According to HSE06, an oxygen atom occupying a nitrogen lattice site paired with an oxygen atom occupying a nitrogen lattice site in wurtzite AlN (#186) (charge +1, spin 1/2, about Cs symmetry, nucleus: Al with 4 N at 1.88 to 1.90 Å, 3.12 Å from the atom with the most spin) (remark: this charge is never the stable one) has a ²⁷Al CQ of 1.54 MHz, an EFG asymmetry parameter η of 0.31, a N↑ − N↓ in the atom's Voronoi cell of 0.010 electrons, a s-orbital spin population in the atom's PAW sphere of 0.003 electrons, a site-projected net spin of p character (PAW sphere) of 0.003 electrons and a d-orbital spin population in the atom's PAW sphere of 0.001 electrons.
At the HSE06 level, a calcium atom occupying an aluminum lattice site paired with a zinc atom occupying an aluminum lattice site in sapphire (Al2O3) (charge -1, spin 1/2, about C1 symmetry, nucleus: Al with 6 O at 1.85 to 1.98 Å, 1.85 Å from the atom with the most spin) shows a ²⁷Al CQ of -2.21 MHz, an EFG asymmetry parameter η of 0.89, a N↑ − N↓ in the atom's Voronoi cell of -0.005 electrons, a s-orbital spin population in the atom's PAW sphere of -0.002 electrons, a site-projected net spin of p character (PAW sphere) of -0.003 electrons and a d-orbital spin population in the atom's PAW sphere of -0.001 electrons.